* wurtzite ZnO (P63mc), (10-10) surface, 8.5 Å film: PBEsol (remark: doubtful: it includes the strain energy of another functional's geometry) surface energy per unit area 1.1 J m⁻²
* NbTaC (11-20) surface (P3m1), t_film = 4.7 Å: r²SCAN surface energy per unit area 3.4 J m⁻²